| Compound | Space group | Functional | Result |
|---|---|---|---|
| TbO2H2Cl | No. 11 | r²SCAN | shortest O–H distance 0.97 Å; shortest Tb–O distance 2.34 Å; shortest H–Cl distance 2.48 Å |
| Dy2OS2 | No. 14 | r²SCAN | shortest Dy–O distance 2.24 Å; shortest Dy–S distance 2.73 Å |
| Al2Ba3S6 | No. 15 | r2SCAN+rVV10 | shortest Al–S distance 2.21 Å; shortest Ba–S distance 3.11 Å |
| CdV2(P2O7)2 | P-1 | r2SCAN+U | shortest P–O distance 1.49 Å; shortest V–O distance 1.93 Å; shortest Cd–O distance 2.33 Å |
| ZrHfSr2O6 | No. 225 | r²SCAN | shortest Hf–O distance 2.06 Å; shortest Zr–O distance 2.07 Å; shortest Sr–O distance 2.92 Å |
| Tl4CdI6 | P4/mnc | r2SCAN+rVV10 | shortest Cd–I distance 2.85 Å; shortest Tl–I distance 3.45 Å |
| ZnSeO4 | Cmcm | r²SCAN | shortest Se–O distance 1.63 Å; shortest Zn–O distance 2.00 Å |
| Sn2CaS3 | No. 164 | r²SCAN | shortest Ca–S distance 2.86 Å; shortest Sn–S distance 2.91 Å |